Simulation summary

Q: What does harmonic transition-state theory on optB88-vdW//rev-vdW-DF2 give for the reaction Hf(NH2)CpCl2* → Hf(NH2)Cl2* + (Cp)* on Hf/N-terminated HfN(100) (remark: the same calculation in rev-vdW-DF2 missed its lab check on barriers; close to its periodic image, so may depend on the cell's size)?
A: The log10 of the forward rate constant in s⁻¹ (200 °C) is 6.2, the log10 of the forward rate constant in s⁻¹ (300 °C) is 7.6, the log10 of the forward rate constant in s⁻¹ (400 °C) is 8.6 and the log10 of the backward rate constant in s⁻¹ (300 °C, per site at unit coverages) is 10.1.

Q: What does harmonic transition-state theory on optB88-vdW//rev-vdW-DF2 give for the reaction Ru(EtCp)(dmpd)* + O* → Ru(EtCp)* + CH3C(CH2)CHC(CH3)CH2O* on Ru(0001) precovered with 7.5 O per nm² (1.59 nm² cell, dmpd: 2,4-dimethylpentadienyl) (remark: the same calculation in rev-vdW-DF2 missed its lab check on clean surfaces' barriers; the barrier may be too low, as DFT didn't follow the whole path; the path may rise further; only an estimate, as no saddle converged; may be too fast, as any rise to the separated fragments isn't counted)?
A: The log10 of the forward rate constant in s⁻¹ (200 °C, per site at unit coverages) is -17.7, the log10 of the forward rate constant in s⁻¹ (300 °C, per site at unit coverages) is -12.1 and the log10 of the forward rate constant in s⁻¹ (400 °C, per site at unit coverages) is -8.1.

Q: What does harmonic transition-state theory on RPBE//rev-vdW-DF2 give for the reaction Al(hfac)(CH3)2* → Al(CH3)2* + hfac* on Al/Cu-terminated η2-CuAl(001) (axes b < c < a) (hfac: hexafluoroacetylacetonate) (remark: the path may rise further; a lower path, on which other bonds change too, may exist; only an estimate, as no saddle converged)?
A: The log10 of the forward rate constant in s⁻¹ (200 °C) is 1.6, the log10 of the forward rate constant in s⁻¹ (300 °C) is 3.7, the log10 of the forward rate constant in s⁻¹ (400 °C) is 5.2, the log10 of the backward rate constant in s⁻¹ (300 °C, per site at unit coverages) is 6.8 and the log10 of the reaction probability per collision from the gas (300 °C) is -10.7.

Q: What does harmonic transition-state theory on RPBE//rev-vdW-DF2 give for splitting of chemisorbed CH3CH2CH3 into adsorbed CH3CH2CH2 and a hydrogen adatom on Al-terminated NiAl(100) (remark: the reactant is unbound in this method, so this means little)?
A: The log10 of the forward rate constant in s⁻¹ (200 °C) is 1.2, the log10 of the forward rate constant in s⁻¹ (300 °C) is 3.0 and the log10 of the forward rate constant in s⁻¹ (400 °C) is 4.3.

Q: What does harmonic transition-state theory on optB88-vdW//rev-vdW-DF2 give for splitting of chemisorbed COH into adsorbed CO and a hydrogen adatom on Al-terminated Ni2Al3(10-11) (remark: the same calculation in rev-vdW-DF2 missed its lab check on barriers)?
A: The log10 of the forward rate constant in s⁻¹ (200 °C) is -0.1, the log10 of the forward rate constant in s⁻¹ (300 °C) is 2.1, the log10 of the forward rate constant in s⁻¹ (400 °C) is 3.6 and the log10 of the backward rate constant in s⁻¹ (300 °C, per site at unit coverages) is -4.5.

Q: What does harmonic transition-state theory on rev-vdW-DF2 give for the reaction Rh(EtCp)(cod)* + H* → Rh(cod)* + EtCpH* on Rh(211) (EtCpH: 1-ethylcyclopentadiene, cod: 1,5-cyclooctadiene) (remark: this method missed its lab check on barriers; an adsorbate's ring lies on the surface, and has nearly left its metal; the saddle is only one stage's, and another may be higher; a lower path, on which other bonds change too, may exist; the barrier may be far too high, as the path may not begin at the reactant's lowest pose; DFT didn't follow the whole path)?
A: The log10 of the forward rate constant in s⁻¹ (200 °C, per site at unit coverages) is 1.5, the log10 of the forward rate constant in s⁻¹ (300 °C, per site at unit coverages) is 3.5 and the log10 of the forward rate constant in s⁻¹ (400 °C, per site at unit coverages) is 4.9.

Q: What does harmonic transition-state theory on optB88-vdW//rev-vdW-DF2 give for the reaction CH3CH2OH* → CH3CH2O* + H* on Mo(110) precovered with 1.1 PhMe per nm² (1.75 nm² cell) (remark: the same calculation in rev-vdW-DF2 missed its lab check on clean surfaces' barriers)?
A: The log10 of the forward rate constant in s⁻¹ (200 °C) is 11.9, the log10 of the forward rate constant in s⁻¹ (300 °C) is 12.1, the log10 of the forward rate constant in s⁻¹ (400 °C) is 12.2 and the log10 of the backward rate constant in s⁻¹ (300 °C, per site at unit coverages) is -2.6.

Task: estimate the harmonic transition-state theory on RPBE//rev-vdW-DF2 result for the reaction Co(CO)3(NO)* → Co(CO)3* + NO* on Co/Si-terminated CoSi(100) precovered with 4.3 I per nm² (1.17 nm² cell) (remark: the surface itself rearranges; an adsorbed state may be short-lived; may be too fast, as any rise to the separated fragments isn't counted; the reactant is unbound in this method, so this means little).
Answer: log10 of the forward rate constant in s⁻¹ (200 °C) 13.0, log10 of the forward rate constant in s⁻¹ (300 °C) 13.1 and log10 of the forward rate constant in s⁻¹ (400 °C) 13.1

Q: What does harmonic transition-state theory on rev-vdW-DF2 give for the surface dissociation step CH2C(CH)NCCHN* + * → CH2C(C)NCCHN* + H* on Co/Si-terminated CoSi2(110) (remark: this method missed its lab check on barriers)?
A: The log10 of the forward rate constant in s⁻¹ (200 °C) is -0.7, the log10 of the forward rate constant in s⁻¹ (300 °C) is 1.9, the log10 of the forward rate constant in s⁻¹ (400 °C) is 3.7 and the log10 of the backward rate constant in s⁻¹ (300 °C, per site at unit coverages) is 8.6.

Task: estimate the harmonic transition-state theory on r²SCAN+rVV10//rev-vdW-DF2 result for the dissociation of adsorbed CH3CH2I to adsorbed CH2CH2I and H on Ir(111) with 3.1 preadsorbed acetylacetonate ligands per nm² (1.61 nm² cell, acac: acetylacetonate) (remark: the same calculation in rev-vdW-DF2 missed its lab check on clean surfaces' barriers; the layer has a lower arrangement that the search missed; the barrier may be too high, as the path starts above the reactants' lowest state; the layer rearranges into a higher form than its reference, and a lower one may exist; the search may have missed a lower arrangement of the layer).
Answer: log10 of the forward rate constant in s⁻¹ (200 °C) 0.7, log10 of the forward rate constant in s⁻¹ (300 °C) 2.7, log10 of the forward rate constant in s⁻¹ (400 °C) 4.1 and log10 of the reaction probability per collision from the gas (300 °C, if the layer doesn't block it) -10.4

Q: What does harmonic transition-state theory on optB88-vdW//rev-vdW-DF2 give for the reaction Mo(Cp)* → Mo* + (Cp)* on Si-terminated Mo5Si3(110) (remark: the same calculation in rev-vdW-DF2 missed its lab check on barriers; the saddle has no imaginary mode on a rigid slab; a much lower path may exist)?
A: The log10 of the forward rate constant in s⁻¹ (200 °C) is -19.4, the log10 of the forward rate constant in s⁻¹ (300 °C) is -14.0, the log10 of the forward rate constant in s⁻¹ (400 °C) is -10.1 and the log10 of the backward rate constant in s⁻¹ (300 °C, per site at unit coverages) is 8.7.

Q: What does harmonic transition-state theory on optB88-vdW//rev-vdW-DF2 give for the reaction SiH2I2* → SiHI2* + H* on Si-terminated NbSi2(10-12) precovered with 9.1 Cl per nm² (1.53 nm² cell) (remark: the same calculation in rev-vdW-DF2 missed its lab check on clean surfaces' barriers; the surface itself rearranges; the layer rearranges into a lower form than its reference; it may split as it lands; the layer has a lower arrangement that the search missed; counts from the reactant's rearranged layer; the top may be too high, as its layer is in a higher form than the reactant's; the search may have missed a lower arrangement of the layer; may include a further rebuilding of the surface)?
A: The log10 of the forward rate constant in s⁻¹ (200 °C) is -5.7, the log10 of the forward rate constant in s⁻¹ (300 °C) is -2.4 and the log10 of the forward rate constant in s⁻¹ (400 °C) is 0.0.

Q: What does harmonic transition-state theory on optB88-vdW//rev-vdW-DF2 give for MoF6* → MoF5* + F* on the Mo/Si-terminated (110) surface of tetragonal MoSi2 (remark: the same calculation in rev-vdW-DF2 missed its lab check on barriers; DFT didn't follow the whole path)?
A: The log10 of the forward rate constant in s⁻¹ (200 °C) is 10.5, the log10 of the forward rate constant in s⁻¹ (300 °C) is 10.9, the log10 of the forward rate constant in s⁻¹ (400 °C) is 11.2, the log10 of the backward rate constant in s⁻¹ (300 °C, per site at unit coverages) is -2.9 and the log10 of the reaction probability per collision from the gas (300 °C) is 0.0.

Task: estimate the harmonic transition-state theory on optB88-vdW//rev-vdW-DF2 result for the reaction Al(hfac)(CH3)* → Al(hfac)* + CH3* on Al/Cu-terminated θ-CuAl2(101) (hfac: hexafluoroacetylacetonate) (remark: the same calculation in rev-vdW-DF2 missed its lab check on barriers).
Answer: log10 of the forward rate constant in s⁻¹ (200 °C) 2.8, log10 of the forward rate constant in s⁻¹ (300 °C) 4.5, log10 of the forward rate constant in s⁻¹ (400 °C) 5.7 and log10 of the backward rate constant in s⁻¹ (300 °C, per site at unit coverages) 10.1

Task: estimate the harmonic transition-state theory on r²SCAN+rVV10//rev-vdW-DF2 result for the dissociation of adsorbed Ni(CH2CHCH2)2 into adsorbed Ni(CH2CHCH2)(CH2CCH2) and H on the Cl-covered, Si-terminated NiSi2(111) surface (7.8 Cl nm⁻²) (1.15 nm² of surface per periodic cell) (remark: the same calculation in rev-vdW-DF2 missed its lab check on clean surfaces' barriers; it may split as it lands; the surface itself rearranges; the layer rearranges into a higher form than its reference, and a lower one may exist; may be too fast, as any rise to the separated fragments isn't counted).
Answer: log10 of the forward rate constant in s⁻¹ (200 °C) -13.7, log10 of the forward rate constant in s⁻¹ (300 °C) -9.3 and log10 of the forward rate constant in s⁻¹ (400 °C) -6.2

Task: estimate the harmonic transition-state theory on r²SCAN+rVV10//rev-vdW-DF2 result for Hf(CH3)* → Hf(CH2)* + H* on Si-terminated HfSi(210) (b < c < a) (remark: the same calculation in rev-vdW-DF2 missed its lab check on barriers).
Answer: log10 of the forward rate constant in s⁻¹ (200 °C) 2.7, log10 of the forward rate constant in s⁻¹ (300 °C) 4.5, log10 of the forward rate constant in s⁻¹ (400 °C) 5.7 and log10 of the backward rate constant in s⁻¹ (300 °C, per site at unit coverages) 8.0

Q: What does harmonic transition-state theory on rev-vdW-DF2 give for the surface reaction IrCl3* → IrCl2* + Cl* over IrSi(011), Si-terminated, axes b < a < c, with a preadsorbed Si density of 7.6 per nm² (1.57 nm² of surface per periodic cell) (remark: this method missed its lab check on clean surfaces' barriers; an adsorbed state may be short-lived; it may split as it lands; no saddle, as the path falls straight to the products; may be too fast, as any rise to the separated fragments isn't counted)?
A: The log10 of the forward rate constant in s⁻¹ (200 °C) is 12.4, the log10 of the forward rate constant in s⁻¹ (300 °C) is 12.5 and the log10 of the forward rate constant in s⁻¹ (400 °C) is 12.6.

Task: estimate the harmonic transition-state theory on optB88-vdW//rev-vdW-DF2 result for the reaction Ni(CH2CHCH2)(Cp)* → Ni(CH2CHCH2)* + (Cp)* on Ni-terminated δ-Ni2Si(100) (axes b < a < c) precovered with 22.9 Ni per nm² (1.05 nm² of surface per periodic cell) (remark: the same calculation in rev-vdW-DF2 missed its lab check on clean surfaces' barriers; an adsorbate's ring lies on the surface, and has nearly left its metal; an adsorbed state may be short-lived; the program warned about an electronic state; may be too fast, as any rise to the separated fragments isn't counted).
Answer: log10 of the forward rate constant in s⁻¹ (200 °C) 9.6, log10 of the forward rate constant in s⁻¹ (300 °C) 10.1 and log10 of the forward rate constant in s⁻¹ (400 °C) 10.4

Task: estimate the harmonic transition-state theory on optB88-vdW//rev-vdW-DF2 result for the step from cyclo[CCH(O)CHCHCH]* and O* (initial state) to cyclo[C(O)CCHCHCH]* and OH* (final state) on the Cu(111) facet (remark: the same calculation in rev-vdW-DF2 missed its lab check on barriers).
Answer: log10 of the forward rate constant in s⁻¹ (200 °C, per site at unit coverages) 7.9, log10 of the forward rate constant in s⁻¹ (300 °C, per site at unit coverages) 8.9, log10 of the forward rate constant in s⁻¹ (400 °C, per site at unit coverages) 9.6 and log10 of the backward rate constant in s⁻¹ (300 °C, per site at unit coverages) 2.1

Task: estimate the harmonic transition-state theory on optB88-vdW//rev-vdW-DF2 result for the reaction TiCpCl3* + Si* → TiCpCl2* + SiCl* on Si/Ti-terminated C54-TiSi2(131) (axes a < b < c) (remark: the same calculation in rev-vdW-DF2 missed its lab check on barriers; the barrier may be too low, as DFT didn't follow the whole path).
Answer: log10 of the forward rate constant in s⁻¹ (200 °C, per site at unit coverages) 5.2, log10 of the forward rate constant in s⁻¹ (300 °C, per site at unit coverages) 6.4, log10 of the forward rate constant in s⁻¹ (400 °C, per site at unit coverages) 7.3 and log10 of the backward rate constant in s⁻¹ (300 °C, per site at unit coverages) 2.4

Q: What does harmonic transition-state theory on optB88-vdW//rev-vdW-DF2 give for the reaction SiH3N(CH3)2* → SiH2N(CH3)2* + H* on Si-terminated Mo3Si(110) precovered with 3.7 N(CH3)2 per nm² (1.35 nm² cell) (remark: the same calculation in rev-vdW-DF2 missed its lab check on clean surfaces' barriers; the layer rearranges into a higher form than its reference, and a lower one may exist; the search may have missed a lower arrangement of the layer; may be too fast, as any rise to the separated fragments isn't counted)?
A: The log10 of the forward rate constant in s⁻¹ (200 °C) is 11.9, the log10 of the forward rate constant in s⁻¹ (300 °C) is 12.1 and the log10 of the forward rate constant in s⁻¹ (400 °C) is 12.4.

Task: estimate the harmonic transition-state theory on r²SCAN+rVV10//rev-vdW-DF2 result for cleavage of Si3H8* into SiH3SiHSiH3* + H* on a TaSi2(10-12) slab terminated by Si and pre-covered by 3.9 N(CH3)2 per nm² (1.53 nm² of surface per periodic cell) (remark: the same calculation in rev-vdW-DF2 missed its lab check on clean surfaces' barriers; an adsorbed state may be short-lived; it may split as it lands; the saddle has no imaginary mode on a rigid slab; the layer rearranges into a higher form than its reference, and a lower one may exist; the saddle is mainly another motion than the bond's breaking).
Answer: log10 of the forward rate constant in s⁻¹ (200 °C) 2.4, log10 of the forward rate constant in s⁻¹ (300 °C) 3.6 and log10 of the forward rate constant in s⁻¹ (400 °C) 4.5

Task: estimate the harmonic transition-state theory on rev-vdW-DF2 result for the reaction Ta((CH3)3CN)(N(CH3)2)(NH)* + H* → Ta((CH3)3CN)(NH)* + HN(CH3)2* on N-terminated ε-TaN(10-11) (remark: this method missed its lab check on barriers; the saddle is only one stage's, and another may be higher; DFT didn't follow the whole path).
Answer: log10 of the forward rate constant in s⁻¹ (200 °C, per site at unit coverages) -13.9, log10 of the forward rate constant in s⁻¹ (300 °C, per site at unit coverages) -9.1, log10 of the forward rate constant in s⁻¹ (400 °C, per site at unit coverages) -5.7 and log10 of the backward rate constant in s⁻¹ (300 °C, per site at unit coverages) 2.5

Q: What does harmonic transition-state theory on RPBE//rev-vdW-DF2 give for Cl elimination from adsorbed SiCl2F to adsorbed SiClF on Si-terminated ZrSi2(021) (lattice axes c < a < b) (remark: the saddle has no imaginary mode on a rigid slab; the barrier may be too low, as DFT didn't follow the whole path)?
A: The log10 of the forward rate constant in s⁻¹ (200 °C) is 6.0, the log10 of the forward rate constant in s⁻¹ (300 °C) is 7.1, the log10 of the forward rate constant in s⁻¹ (400 °C) is 7.8 and the log10 of the backward rate constant in s⁻¹ (300 °C, per site at unit coverages) is 1.8.

Q: What does harmonic transition-state theory on rev-vdW-DF2 give for cyclo[C(CH3)(NCH3)N(CH3)Si]* → SiC(CH3)(NCH3)2* on Co(0001) (remark: this method missed its lab check on barriers; an earlier saddle may be higher; only an estimate, as no saddle converged)?
A: The log10 of the forward rate constant in s⁻¹ (200 °C) is 5.3, the log10 of the forward rate constant in s⁻¹ (300 °C) is 6.6, the log10 of the forward rate constant in s⁻¹ (400 °C) is 7.6 and the log10 of the backward rate constant in s⁻¹ (300 °C) is 10.9.

Q: What does harmonic transition-state theory on rev-vdW-DF2 give for the Pt(CH3)2(CO)2* → Pt(CH2)(CH3)(CO)2* + H* elementary reaction on Si-terminated PtSi ((011) facet, axes b < a < c) with an Pt precoverage of 17.7 per nm² (1.58 nm² of surface per periodic cell) (remark: this method missed its lab check on clean surfaces' barriers; an adsorbed state may be short-lived; it may split as it lands; the surface itself rearranges; only an estimate, as no saddle converged; may be too fast, as any rise to the separated fragments isn't counted)?
A: The log10 of the forward rate constant in s⁻¹ (200 °C) is 8.6, the log10 of the forward rate constant in s⁻¹ (300 °C) is 9.2 and the log10 of the forward rate constant in s⁻¹ (400 °C) is 9.7.

Task: estimate the harmonic transition-state theory on rev-vdW-DF2 result for the reaction N(CH3)2* → CH3NCH2* + H* on Al/Ru-terminated RuAl(110) (remark: this method missed its lab check on barriers).
Answer: log10 of the forward rate constant in s⁻¹ (200 °C) 10.9, log10 of the forward rate constant in s⁻¹ (300 °C) 11.3, log10 of the forward rate constant in s⁻¹ (400 °C) 11.5 and log10 of the backward rate constant in s⁻¹ (300 °C, per site at unit coverages) 4.0

Task: estimate the harmonic transition-state theory on RPBE//rev-vdW-DF2 result for CH3NCCH_ads → CH3N_ads + CHC_ads on ScSi(010) (Sc/Si-term., c < a < b).
Answer: log10 of the forward rate constant in s⁻¹ (200 °C) -1.9, log10 of the forward rate constant in s⁻¹ (300 °C) 0.7, log10 of the forward rate constant in s⁻¹ (400 °C) 2.6 and log10 of the backward rate constant in s⁻¹ (300 °C, per site at unit coverages) 7.7